Within rev-vdW-DF2, B2NAs (P-6m2) is found to have a crystallographic density D_x of 3.422 g/cm^3, a nearest-neighbor distance averaged over all atoms of 1.764 Å, an a of 3.055 Å and an avg. NN distance at the As site (3 neighbors) of 1.764 Å.